Within r²SCAN+rVV10, a Rh-on-Sn substitution in kesterite Cu2ZnSnS4 (1 out of 4) (remark: doubtful) is found to have a total spin moment per cell of 1 μB and a largest local magnetic moment (spin contribution) of 0.600 μB. Within DFT-r2SCAN, a Hg-on-Cu substitution in CuBC4N4 (P-43m) (1 out of 4) is found to have a total spin moment per cell of 0.999 μB and a largest local magnetic moment (spin contribution) of 0.471 μB. A P-on-S substitution (site 2 of 2) in CsScS2 (R3m) (1 out of 14) was studied in v2-sregTM, where its total spin moment per cell equals 0.999 μB and its largest local magnetic moment (spin contribution) equals 0.280 μB. Within v2-sregTM, a Ba-on-W substitution (5-fold site) in triclinic La2W2O9 (1 out of 4) is found to have a total spin moment per cell of 4 μB and a largest local magnetic moment (spin contribution) of 0.660 μB. Within MS1, a neutral Hf interstitial in Li2CaHfF8 (I-4) (calculated in a cell of 24 atoms) is found to have a total spin moment per cell of 2 μB. Within DFT-r2SCAN, a Bi-on-Se substitution in YSeF (P63/mmc) (1 out of 18) is found to have a total spin moment per cell of 1 μB and a largest local magnetic moment (spin contribution) of 0.418 μB. A Mo-on-Ag substitution in chalcopyrite AgAlS2 (1 out of 8) was studied in r²SCAN+rVV10, where its total spin moment per cell equals 5 μB and its largest local magnetic moment (spin contribution) equals 3.264 μB. Within DFT-PBEsol, a Bi-on-S substitution (site 1 of 2) in SrCa5S6 (C2/m) (1 out of 18) is found to have a total spin moment per cell of 1 μB and a largest local magnetic moment (spin contribution) of 0.373 μB. Within DFT-r2SCAN, a neutral Cd vacancy in MgCdZnSe3 (Imm2) (30-atom cell) is found to have a total spin moment per cell of 2 μB and a largest local magnetic moment (spin contribution) of 0.221 μB. Within DFT-PBEsol, a Cd-on-Al substitution (5-fold site) in andalusite (Al2SiO5) (1 out of 8) is found to have a total spin moment per cell of 1 μB and a largest local magnetic moment (spin contribution) of 0.163 μB. An As-on-O substitution in LiNbO3-type ZnTiO3 (1 out of 24) was studied in PBEsol+U, where its total spin moment per cell equals 1 μB and its largest local magnetic moment (spin contribution) equals 0.321 μB. A neutral Zn vacancy (next to 2 Se and 2 Te) in Cd4Zn2Se5Te (Cm) (36-atom cell) was studied in AM05 (remark: doubtful: the moment doesn't fit the electron count, so bands are partly filled on this k-mesh), where its total spin moment per cell equals 0.579 μB and its largest local magnetic moment (spin contribution) equals 0.137 μB. Within DFT-r2SCAN, a neutral Te interstitial in BaFeTeO6 (P312) (calculated in a cell of 27 atoms) (remark: doubtful) is found to have a total spin moment per cell of 14 μB and a largest local magnetic moment (spin contribution) of 3.946 μB. Within DFT-HSE06, a Mg-on-Tl substitution in GdTlSe2 (R-3m) (1 out of 7) is found to have a total spin moment per cell of 50 μB and a largest local magnetic moment (spin contribution) of 6.899 μB. Bi substituting for Te (site 2 of 7) in Cd2Hg2Zn3Te7 (Cm) (1 in 21) was studied in r²SCAN+D3(BJ) (remark: doubtful: the moment doesn't fit the electron count, so bands are partly filled on this k-mesh), where its total spin moment per cell equals 0.550 μB and its largest local magnetic moment (spin contribution) equals 0.111 μB. Within HSEsol, a neutral S antisite on the Ta site (site 1 of 2) in Ta2MoVS8 (Pmm2) (calculated in a cell of 24 atoms) is found to have a total spin moment per cell of 4.465 μB and a largest local magnetic moment (spin contribution) of 1.469 μB. Within r²SCAN+rVV10, a vanadium-on-Hf substitution in LuScHfO5 (Cmc21) (1 out of 4) is found to have a total spin moment per cell of 1 μB and a largest local magnetic moment (spin contribution) of 0.819 μB. Within DFT-r2SCAN, an Ir-on-Mg substitution in CaIrO3-type MgGeO3 (1 out of 6) is found to have a total spin moment per cell of 1 μB and a largest local magnetic moment (spin contribution) of 0.740 μB. Within DFT-PBEsol, a neutral Na vacancy (14-fold site) in Na5CuO2Te (P4/mmm) (calculated in a cell of 36 atoms) (remark: doubtful) is found to have a total spin moment per cell of 0.403 μB and a largest local magnetic moment (spin contribution) of 0.081 μB. An Au-on-Pt substitution in Rb3PtH5 (P4/mbm) (1 out of 4) was studied in vdW-DF-cx, where its total spin moment per cell equals 1 μB and its largest local magnetic moment (spin contribution) equals 0.166 μB. Within DFT (LDA), a Cr-on-Cd substitution in zinc-blende CdS (1 out of 16) is found to have a total spin moment per cell of 4 μB and a largest local magnetic moment (spin contribution) of 3.533 μB. A neutral O vacancy (site 4 of 4) in Mg2CuAs2O8 (P-1) (calculated in a cell of 26 atoms) was studied in DFT-PBEsol, where its total spin moment per cell equals 2 μB and its largest local magnetic moment (spin contribution) equals 0.614 μB. Within DFT-r2SCAN, a P-on-O substitution (site 2 of 2) in PdSO4 (C2/c) (1 out of 32) is found to have a total spin moment per cell of 1 μB and a largest local magnetic moment (spin contribution) of 0.322 μB. Within r²SCAN+rVV10, a Fe-on-Zn substitution in ilmenite-type ZnSiO3 (R-3) (1 out of 8) is found to have a total spin moment per cell of 4 μB and a largest local magnetic moment (spin contribution) of 3.485 μB. Within HLE16, a C-on-N substitution in Zn4P6N12Se (I-43m) (1 out of 24) is found to have a total spin moment per cell of 0.997 μB and a largest local magnetic moment (spin contribution) of 0.488 μB. A Sn-on-P substitution (next to 2 Al and 2 B) in Al3BP3As (Pmm2) (1 out of 12) was studied in r²SCAN+D3(BJ)-ATM, where its total spin moment per cell equals 1 μB and its largest local magnetic moment (spin contribution) equals 0.090 μB. Within DFT-r2SCAN, a neutral Au vacancy in SbAuF6 (P-1) (calculated in a cell of 32 atoms) (remark: doubtful) is found to have a total spin moment per cell of 0.402 μB and a largest local magnetic moment (spin contribution) of 0.326 μB. Se substituting for Br in TaCl3Br (Immm) (1 in 8) was studied in MS1, where its total spin moment per cell equals 0.999 μB and its largest local magnetic moment (spin contribution) equals 0.361 μB. A neutral Sb vacancy (site 1 of 2) in Sr2Sb2O7 (Imma) (44-atom cell) was studied in vdW-DF-C09, where its total spin moment per cell equals 5 μB and its largest local magnetic moment (spin contribution) equals 0.925 μB. Within DFT-r2SCAN, an Au-on-Co substitution (site 5 of 6) in Ir3Co11 (P-6m2) (dopant: Au, 2.27%) (remark: doubtful: differences from other cells or methods may come from unequal k-meshes, smearings or other settings) is found to have a total spin moment per cell of 82.73 μB. Within LMBJ, a Na-on-K substitution in K2LiCrF6 (Fm-3m) (1 out of 8) is found to have a total spin moment per cell of 12 μB and a largest local magnetic moment (spin contribution) of 2.716 μB. A neutral H interstitial in NiMoF6 (R-3) (calculated in a cell of 32 atoms) was studied in TASK, where its total spin moment per cell equals 1 μB and its largest local magnetic moment (spin contribution) equals 2.230 μB.